First-principles data

Q: What does r2SCAN meta-GGA give for an O atom (bonded to 3 In and 1 Ga at 1.92 to 2.24 Å) in amorphous 4:2:3 indium-gallium-zinc oxide (defect-free, quenched sample 3) (remark: such values missed their lab check; a learned potential made the glass)?
A: The nuclear quadrupole coupling constant C_Q of ¹⁷O is 1.68 MHz and the asymmetry parameter η of the electric field gradient tensor is 0.31.

Q: What does ωB97M-V//ωB97X-D3(BJ) give for gaseous HfCl3(NC4H8) (name: trichloro(pyrrolidino)hafnium)?
A: The weight of Hf-centered 5d orbitals in the relaxed anion's excess-electron orbital is 63 %, the weight of Hf-centered 6s orbitals in the relaxed anion's excess-electron orbital is 18 %, the weight of Cl-centered 3p orbitals in the relaxed anion's excess-electron orbital is 8 %, the fraction of the excess-electron orbital not spanned by the occupied free-atom shells at the anion equilibrium geometry is 9 % and the rms radius of the added electron's orbital at the anion equilibrium geometry is 1.8 Å.

Task: estimate the r²SCAN+rVV10 result for the etch step (*Ge)2(*SiH)GeH + H2O(g) + H2O(g) → (*Ge)2(*SiH)Ge(OH) + H2(g) + H2O(g) (H2O replacing H, with a second H2O as the proton's relay) on Si0.5Ge0.5(100)-(2×1), with one H on each dimer atom (1.22 nm² cell) (remark: one random arrangement of the alloy).
Answer: change in zero-point energy from the adsorbed state to the transition state -0.12 eV, difference in zero-point vibrational energy between the transition state and the separated reactants 0.01 eV, ZPVE correction to the pre-reaction co-adsorption energy of both molecules 0.13 eV and difference in zero-point vibrational energy between the separated products and the separated reactants -0.15 eV

Q: What does transition-state theory on r²SCAN+rVV10 (no better than guessing on published processes) give for the initial uptake of tetrakis(dimethylamido)hafnium after the inhibitor bis(dimethylamino)dimethylsilane (100 Pa; a full layer wherever it stays) on bare W(110) versus amorphous Si3N4 with 4.3 NH2 and 4.3 NH per nm² (precursor at 10 Pa) (remark: this method missed its lab check on sticking probabilities; first steps on ideal surfaces, not a film's selectivity; one patch of a glass that a learned potential made; the slab has a lower form; this approach missed its lab check on selectivity; uptake on W(110) may be too high)?
A: The log10 of the uptake selectivity for W(110) over Si<sub>3</sub>N<sub>4</sub> (ratio of rates) at 150 °C is -18.0, the log10 of the uptake selectivity for W(110) over Si<sub>3</sub>N<sub>4</sub> (ratio of rates) at 250 °C is -14.9 and the log10 of the uptake selectivity for W(110) over Si<sub>3</sub>N<sub>4</sub> (ratio of rates) at 350 °C is -12.6.

Task: estimate the LAK + defect scattering theory result for Ru substituting for Al (RuAl) in zirconium trialuminide (I4/mmm) (the 4d Al site, D023 structure) (remark: not checked against measurements).
Answer: direction-averaged residual resistivity per atomic percent in the dilute limit 62.7 μΩ cm per at.%

Q: What does ωB97M-V//ωB97X-D3(BJ) give for the Al(CH<sub>3</sub>)ClI···Al(CH<sub>3</sub>)I<sub>2</sub> product complex formed by gas-phase ligand exchange between Al(CH<sub>3</sub>)<sub>2</sub>Cl and AlI<sub>3</sub> (singlet) (remark: not checked against measurements)?
A: The enthalpy at 298 K with respect to the infinitely separated reactants is -125.9 kJ mol⁻¹.

Q: What does transition-state theory on optB88-vdW//r²SCAN+rVV10 give for the reaction Mo(CO)6 → Mo(CO)5* + CO at a full inhibitor layer of butyltrihydroxysilane (bound by Si(nBu)(OH)3 + H* → SiC4H11O2* + H2O; 2.8 per nm²), less one molecule per cell, on amorphous SiO<sub>2</sub> surface with an OH density of 4.1 nm⁻² (1.45 nm² cell, gas at 10 Pa) (remark: not checked against measurements; an unconfirmed saddle; one patch of a glass that a learned potential made; the separated products may be too high; the slab has a lower form; with estimated vibrations)?
A: The log10 of the net turnover frequency in s⁻¹ at 150 °C, neglecting competing reactions is -4.7, the log10 of the net turnover frequency in s⁻¹ at 250 °C, neglecting competing reactions is -3.9 and the log10 of the net turnover frequency in s⁻¹ at 350 °C, neglecting competing reactions is -3.4.

Task: estimate the r²SCAN on r²SCAN+rVV10 geometries result for an N atom (bonded to C and N, and to Al of the surface) of intact adsorbed 1,2,4-triazole on OH-terminated amorphous Al<sub>2</sub>O<sub>3</sub> (7.2 OH nm⁻²) (coverage 0.90 per nm²) (remark: one small patch, and a learned potential made the glass; the surface is metastable, as it has a lower form).
Answer: Q<sub>Bader</sub> of N (ground state) -0.91 e, N Bader charge (core-hole state, incl. hole charge) -0.87 e and Bader electrons gained by the adsorbate upon core-hole creation (overestimates the charge transfer) 0.11

Q: What does HSE06 hybrid DFT give for Ag at an interstitial site (Ag<sub>i</sub>) in monoclinic hafnia (net spin 1 μB at charge +2 and 0 μB at charge +1) (remark: such energies were too low in their lab check)?
A: The vertical emission energy for radiative electron capture at charge state +2 is 2.72 eV and the optical ionization energy (vertical) for electron detrapping from charge +1 is 5.61 eV.

Task: estimate the PBEsol + Boltzmann transport result for fcc Rh(100) with a thin melt-quenched TaN overlayer (layer of 43 atoms per nm², mean of 2 samples, 116 Å² surface cell) (remark: the same calculation in r2SCAN missed its lab check; a learned potential made the layer).
Answer: fraction of drift momentum lost in surface scattering, 1 - p (0 if specular) 0.762 and (ρ<sub>film</sub> − ρ<sub>0</sub>)·t/2 for a thick film with two identical surfaces 5.11 μΩ cm nm

Task: estimate the LAK on r²SCAN geometries result for a Ga atom (bonded to 4 O; 2.95 Å from the defect) at an O vacancy holding two H (charge 0; as two H on metals; the missing O was bonded to 1 In, 2 Ga and 1 Zn; nearest metals Zn at 1.9 Å, Ga at 2.0 Å, In at 2.2 Å, Ga at 3.0 Å and Ga at 3.2 Å) in amorphous 1:2:1 indium-gallium-zinc oxide (remark: such values missed their lab check; a learned potential made the glass; includes a lasting rearrangement of the glass).
Answer: nuclear quadrupole coupling constant C_Q of ⁷¹Ga 17.8 MHz

Q: What does r²SCAN+rVV10 give for the reaction Sr* + F* + Si(CH3)3(OCH3)(g) → Sr(OCH3)* + SiF(CH3)3(g) at a top Sr atom (originally bonded to 7 F) on SrF2(111) (1.29 nm² cell) (remark: not checked against measurements)?
A: The reaction energy of the ligand's uptake is 0.35 eV.

Task: estimate the B2GP-PLYP-D3(BJ)//ωB97X-D3(BJ) result for gaseous Al(GeH3)Cl2 (name: dichloro(germyl)aluminium) (remark: not checked against measurements).
Answer: vertical ionization potential 10.31 eV, AIE 9.36 eV, electron affinity at the fixed neutral geometry 0.14 eV, adiabatic electron affinity 1.23 eV and vertical photodetachment energy of the anion 2.24 eV

Q: What does HSE06 hybrid DFT give for C substituting for O adjacent to N substituting for O (CO–NO) in monoclinic gallium(III) oxide (charge 0, spin 1/2, on the O site with 3 Ga at a mean 1.87 Å and the O site with 3 Ga at a mean 1.87 Å, about Cs symmetry, nucleus: Ga with 4 O at 1.84 to 1.87 Å, 4.75 Å from the atom with the most spin, mean of 2 alike) (remark: this charge is never the stable one)?
A: The ⁶⁹Ga quadrupolar coupling constant C<sub>Q</sub> is 15.3 MHz, the η<sub>Q</sub> is 0.56, the Voronoi spin population of the atom is 0.002 electrons, the s contribution to the site's PAW-sphere spin magnetisation is 0.001 electrons, the local p-channel spin population (PAW-sphere projection) is 0.002 electrons and the integrated d spin density inside the atomic PAW sphere is 0.001 electrons.

Task: estimate the r²SCAN with semicore states result for an O atom (bonded to 1 In and 3 Zn at 1.97 to 2.16 Å) in amorphous indium-zinc oxide (1:3 In:Zn) (defect-free, quenched sample 1) (remark: such values missed their lab check; a learned potential made the glass).
Answer: nuclear quadrupole coupling constant C_Q of ¹⁷O 1.39 MHz

Q: What does DFT-LDA give for polar orthorhombic (Pca21) ZrO2 with Ba on 3.12% of the cation sites and compensating vacancies on 1.56% of the O sites ((111) film at 0% biaxial strain, one quasi-random Zr31BaO63 cell, uniform polarization reversal with the polar and spacer layers swapping roles) (remark: not checked against measurements)?
A: The energy barrier to polarisation reversal, ΔE<sub>b</sub> is 51.3 meV per formula unit, the reaction energy of polarization switching, E<sub>final</sub> − E<sub>initial</sub>, without dopant rearrangement is 31.0 meV per formula unit and the half of the polarisation reversal 2P_s along the c-axis is 51.8 μC/cm².

Q: What does PBEsol on r²SCAN geometries give for a single Bi impurity in OSG (SiCOH) with a CH3/Si ratio of 1 (charge +1, Fermi level at mid-gap, mean over cells' lowest sites) (remark: not checked against measurements; the glass is a bond-switching model)?
A: The dissolution energy relative to bulk Bi is 3.06 eV and the formation energy with μ_Bi set to the energy of an isolated Bi atom is 0.15 eV.

Task: estimate the DFT-LDA result for wurtzite ZnO alloyed with Mg at 33.3% of the cation sites ((0001) film at -2% biaxial strain, one quasi-random Zn32Mg16O48 cell, uniform polarization reversal through the layered hexagonal structure) (remark: the same calculation in r2SCAN+rVV10 missed its lab check; real films switch at far lower fields).
Answer: forward intrinsic coercive field (maximum-slope estimate from the switching path) 38.8 MV/cm and ideal coercive field from the steepest point of the switching energy profile, backward 38.2 MV/cm

Task: estimate the HSE06 hybrid DFT result for V_O + 2 F near the amorphous SiO<sub>2</sub>/amorphous InGaZnO<sub>4</sub> interface, model 2 (1.7 Å into the amorphous SiO2 from interface 1) (remark: one site in one model; shallow levels aren't counted).
Answer: q for E<sub>VBM</sub> ≤ E<sub>F</sub> ≤ E<sub>CBM</sub> in a-InGaZnO<sub>4</sub> 0.00 e

Q: What does r²SCAN+rVV10 give for H2O adsorbed on a full inhibitor layer of trichloro(propyl)silane (bound by Si(nPr)Cl3 → SiC3H7Cl2* + Cl*; 2.0 per nm²) on bare (111) face of copper (1.48 nm² cell) (remark: includes a rearrangement of the surface)?
A: The d<sub>min</sub>(O_molecule–Cu_surface) is 2.10 Å, the d<sub>min</sub>(H_molecule–Cl_surface) is 2.14 Å and the adsorbate net charge from Bader analysis is 0.02 e.

Task: estimate the PBE0-D3(BJ)//ωB97X-D3(BJ) result for the gas-phase dissociative electron attachment e⁻ + CuCp(SMe2) → Cu(SMe2) + Cp⁻ (remark: not checked against measurements).
Answer: thermochemical onset at 0 K 1.55 eV

Q: What does binary-encounter-Bethe (BEB) theory on Hartree-Fock orbitals with an ωB97M-V threshold give for gaseous Al(AsH3) (name: (arsine)aluminium) (remark: not checked against measurements)?
A: The total electron ionization (EI) cross-section maximum is 11.0 Å² and the electron energy E<sub>max</sub> at peak ionization cross section is 44 eV.

Task: estimate the r²SCAN+rVV10 result for the etch step *Al + *OH + HF(g) → *Al-F + H2O(g) (HF turning OH into H2O) on OH/H-terminated AlN(10-10) (one OH per surface Al, one H per surface N) (0.93 nm² cell) (remark: the surface is metastable, as it has a lower form).
Answer: Al-F distance at the transition state (a bond that the reaction forms) 2.52 Å, O-H distance at the transition state (a bond that the reaction forms) 1.08 Å, fluorine–hydrogen separation in the transition state for the bond that breaks 1.31 Å, oxygen–aluminum separation in the transition state for the bond that breaks 1.84 Å and lower bound on the imaginary frequency of the transition state 240 cm^-1

Q: What does r²SCAN-D4//PBE0-D3(BJ) give for the gas-phase reaction Hf(NEtMe)(OMe)3 → HfH(OMe)3 + MeN=CHMe (remark: not checked against measurements)?
A: The reaction enthalpy at 298 K is 169.4 kJ mol⁻¹.